Computed values

Crystal, System, Functional, Remark, Isotropic 95Mo hyperfine parameter at the most spin-polarized atom in charge state +2 [MHz]
Mo on Al's site near the interface of amorphous Al2O3 on amorphous InGaZnO4, "0.6 Å into the amorphous Al2O3 from interface 2, at a site bonded to 4 O", HSE, one site in one model; this method missed its lab check, 100.9